According to DFT (PBEsol), Pt4NiGe5 [P3m1] (remark: doubtful: it includes the strain energy of another functional's geometry) has a formation enthalpy of -0.33 eV per atom. According to DFT (PBE), kyanite (Al2SiO5) has a directionally averaged hole effective mass (harmonic mean) of 2.551 m₀. At the DFT (r2SCAN) level, Mg3CdTe4 [P-43m] shows a volume of 34.1 A^3/atom. At the PET-OMat-S (machine-learned potential) level, Zn7Mg [P-6m2] shows a C44 of 28.91 GPa, a polycrystalline Poisson's ratio ν (Hill average) of 0.345, an aggregate compressional wave velocity V_P of 3.843 km/s, a transverse wave speed c_T in a polycrystalline solid of 1.871 km/s and a θ_D from elastic constants of 250.2 K. At the r2SCAN+rVV10 level, Hf2ZrSiO8 [Cmmm] (remark: doubtful: it includes the strain energy of another functional's geometry) shows a formation enthalpy of -3.57 eV per atom. According to DFT (PBEsol), HfN (hafnium mononitride) [P6_3/mmc] ((0001) biaxial strain, ε = +1%) (remark: doubtful) has a mean carrier speed at the Fermi energy of 4.827 10⁵ m/s. At the SevenNet-l3i5 (machine-learned potential) level, MgZn2O3 [I-4m2] (+2.4% (001) biaxial strain, out-of-plane dimension fixed) shows an energy relative to the unstrained structure of 11.24 meV per atom and a half-trace of the in-plane stress tensor (compression negative) of 5.782 GPa. At the hybrid DFT (HSE06) level, Pb2ZrHfO6 [Cm] shows a calculated bandgap energy of 4.13 eV. At the PET-OMat-S (machine-learned potential) level, a 2D form of WS2 (tungsten disulphide) (remark: without LO-TO splitting) shows an ω_max(Γ) of 426 cm⁻¹. According to PBEsol+D3(BJ), In5GaAsP2Sb3 [Pm] (shear strain of +1.8% between the [010] and [001] directions) has an energy relative to the unstrained structure of 0.614 meV per atom and a τ_shear of 0.381 GPa. According to DFT (PBE), Ni3Cu3Sn2 [R-3m] (external pressure of 2.5 GPa) has a relative volume variation of -1.738 %. According to DFT (PBEsol), CeLaCu4 [F-43m] has a calculated bandgap energy of 0.00 eV. At the DFT (PBEsol) level, InGa2Al2Sb5 [Imm2] ((100) biaxial strain, ε = -2%) shows a longest Sb–neighbour distance in the first coordination sphere of 2.772 Å and an ε_⊥ (normal to the (100) plane) of 1.401 %. According to RPBE, Hf2GeSiO8 [I-4m2] has a directionally averaged hole effective mass (harmonic mean) of 2.682 m₀. At the SevenNet-l3i5 (machine-learned potential) level, Mn6IrCoN2 [Fm-3m] shows a Hill shear modulus of 34.57 GPa, an E_Hill of 94.54 GPa, a C11 of 159.4 GPa, a C12 of 98.21 GPa and a C44 of 37.52 GPa. According to DFT (PBE), CsAuF2 [R-3m] has a formation enthalpy of -1.34 eV per atom. At the DFT (PBEsol) level, Mn2SSe [P-6m2] (under uniaxial strain of +2% in the [1-100] direction) shows a volume of 16.1 A^3/atom. At the revTPSS level, FeCoPtNi [Pmmm] ((010) biaxial strain, ε = -0.8%) shows a density of electronic states g(E) within roughly 0.2 eV on either side of the Fermi level of 0.563 states/eV per atom, a mean carrier speed at the Fermi energy of 4.349 10⁵ m/s, a spin polarization P close to the Fermi level of -35.14 % and a maximum site-projected spin moment of 2.898 μ_B. At the SevenNet-l3i5 (machine-learned potential) level, AgCuCl2 [P4/mmm] shows a bulk modulus B_0 of 52 GPa. At the DFT (PBE) level, PbZrO2Se [P4/mmm] (external pressure of 2.5 GPa) shows a volume of 19.0 A^3/atom. According to DFT (LDA), TiCo2Ta [P4/mmm] (+3.6% shear strain between [001] and [110]) has a density of electronic states g(E) within roughly 0.4 eV on either side of the Fermi level of 1.383 states/eV per atom and a maximum site-projected spin moment of 0.334 μ_B. According to DFT (PBEsol), LuTaO4 [P-4m2] (remark: without LO-TO splitting) has an ω_max(Γ) of 660 cm⁻¹. At the DFT (LDA) level, SbBN2 [P-62m] shows a formation enthalpy of 0.24 eV per atom. According to HSE06+D4, In2GaAlO6 [Cm] (+1% biaxial strain in the (001) plane) has a calculated minimum direct band gap of 2.954 eV. According to DFT (PBE), InYAl2N4 [P-42m] (+0.5% biaxial strain in the (110) plane) has a directionally averaged hole effective mass (harmonic mean) of 1.405 m₀, an energy relative to the unstrained structure of 0.475 meV per atom and a half-trace of the in-plane stress tensor (compression negative) of 1.423 GPa. According to DFT (PBE), GaAl2Sb3 [I-4m2] (under uniaxial strain of +1% in the [001] direction) has an effective mass of electrons of 0.07 m₀. According to DFT (LDA), Ni2GeSi [Pmc2_1] ((001) biaxial strain, ε = -1.5%) has a longest Ni–neighbour distance in the first coordination sphere of 2.717 Å and an ε_⊥ (normal to the (001) plane) of 1.871 %. At the DFT (r2SCAN) level, MgCu6Zn [P4/mmm] (-0.8% biaxial strain in the (110) plane) shows a volume of 12.3 A^3/atom. According to optB86b-vdW, KLaZr2O6 [Pmm2] has an effective mass of electrons of 0.80 m₀. According to PET-OMat-S (machine-learned potential), TaMo7N8 [P3m1] has a lowest zone-center optical phonon frequency (negative if imaginary) of -62.91 cm⁻¹. At the rSCAN level, SnSiO4 [P6_3] shows a directionally averaged hole effective mass (harmonic mean) of 3.008 m₀. At the BLYP level, YCoGa5 [P4/mmm] shows a density of electronic states g(E) within roughly 0.2 eV on either side of the Fermi level of 0.315 states/eV per atom.